DFT results

DFT (LDA) run on MgSnS2, 2D sheet, ε = +4% along the shortest lattice translation, zero transverse strain (remark: doubtful) finished: EA = 4.92 eV
DFT-r2SCAN run on ScGe2SbS5, 2D sheet, uniaxial ε = -2% along the shortest lattice translation (remark: doubtful) finished: EA = 5.57 eV
DFT-PBEsol run on HfSe2, sheet finished: EA = 5.03 eV
r2SCAN+rVV10 run on Li3AlGa2S6, sheet finished: EA = 4.09 eV
DFT-PBE run on MoW3Se8, sheet, +1% biaxial strain in its plane finished: EA = 3.81 eV
revPBE run on molybdenum trioxide, 2D sheet, biaxial in-plane strain ε = -1.6% finished: EA = 6.67 eV
HSE06@PBE run on aluminum antimonide, 2D sheet finished: EA = 4.06 eV
rSCAN run on MnBi2Te4, 2D sheet, biaxial in-plane strain ε = +6% finished: EA = 4.71 eV